Simulation summary

| compound | space group | case | method | remark | result |
|---|---|---|---|---|---|
| MoTa | C2/m | - | PBEsol | - | elastic Debye temperature 347.7 K |
| CdBiAsO5 | P-1 | -3% biaxial strain in the (001) plane | MACE-MPA-0 (machine-learned potential) | - | volume 14.8 Å³ per atom |
| Pt$_{2}$Ta$_{3}$ZrGe$_{4}$ | P1 | - | SG4 | - | density of states within about 0.4 eV of the Fermi level 0.384 states/eV per atom |
| Bi$_{2}$NiO$_{6}$ | P4$_{2}$/mnm | ferromagnetic (001) sheets with alternating magnetization | HSE06 | - | net magnetic moment 0.00 μB per atom |
| PtPd5As | P4/mmm | +1.5% biaxial strain in the (001) plane | PBEsol | - | volume 15.5 Å³ per atom |
| SrPdAl3 | I4mm | - | AM05 | - | volume 20.5 Å³ per atom |
| TiSr$_{2}$Ba$_{2}$GeS$_{8}$ | Pm | cell parameters taken from Ba$_{2}$Sr$_{2}$PbGeS$_{8}$ | r²SCAN | - | theoretical smallest direct gap 2.529 eV |
| RuMoSi | Pnma | - | PET-OMat-S (machine-learned potential) | - | volume 14.1 Å³ per atom |
| C$_{6}$H$_{14}$O$_{5}$ | C2 | at 4.5 GPa | mBEEF | - | hole mass (harmonic mean over directions) 1.979 m_e |
| W$_{2}$Si$_{3}$C$_{5}$ | Imm2 | - | TPSS | doubtful: it includes the strain energy of another functional's geometry | formation energy 0.30 eV per atom |
| In$_{2}$Pu | Fd-3m | - | HSE06 | doubtful | lowest optical phonon at the zone centre (negative if imaginary) 13.61 cm⁻¹ |
| PdLaSi$_{2}$ | Cmcm | under biaxial strain of +2.25% in the (001) plane, other dimensions fixed | HISS+SOC | - | energy relative to the unstrained cell 14.86 meV/atom; mean in-plane stress, positive in tension 5.169 GPa |